Cs3Rb2AuBiSb (space group R3m); GGA-PBEsol; me* 0.17 m_e
Cd3Zn5S4Se4 (space group P3m1, #156); GGA-PBEsol; me* 0.11 m_e
Na2LiSbS4 (space group I-4), on the lattice of Na2LiSbSe4; r2SCAN meta-GGA (remark: doubtful: it relaxed to a cell whose proportions differ from the given one's by over 8%); me* 0.50 m_e
Cu2GaAlTe2Se2 (space group C2, #5); r2SCAN meta-GGA; me* 0.12 m_e
MoW3Te8 (space group Imm2), -2% biaxial strain in the (010) plane; rev-vdW-DF2 (remark: doubtful); me* 0.40 m_e
C10H18Br2N4S2Sn (space group P-1, #2), uniaxially strained by +2.4% along [010]; r²SCAN+rVV10 (remark: doubtful: the cells may differ in a second way, such as a distortion that only some of them made, so their differences needn't come from the stated change); me* 2.44 m_e
CClN (space group Pmmn, #59); PBEsol+D3(BJ); me* 0.91 m_e
Al4SnSiTe2 (space group I-4); mBJ (remark: doubtful); me* 0.41 m_e